Calculated properties

SevenNet-l3i5 (machine-learned potential) gives a neutral Al vacancy (V_{Al}) (site 4 of 4) in YSc3Al4N8 (Cm) (48-atom simulation cell, with respect to the elemental phases) a ΔEf of 5.60 eV. PBEsol gives a neutral Cu vacancy (V_{Cu}) in IrCuZn6 (Pmm2) (32-atom simulation cell, with respect to the elemental phases) a ΔEf of 0.62 eV. MACE-MPA-0 (machine-learned potential) predicts that a neutral Mn vacancy in Mn2Au9Ag (P4/mmm) (24-atom cell, from the pure elements) (remark: not the ground state) has a ΔEf of 0.47 eV. LDA predicts that a neutral Ni antisite on the Zr site (Ni_{Zr}) in ZrNiInSe3 (Cmcm) (36-atom simulation cell, with respect to the elemental phases) (remark: doubtful: it includes the strain energy of another functional's geometry) has a ΔEf of 4.56 eV.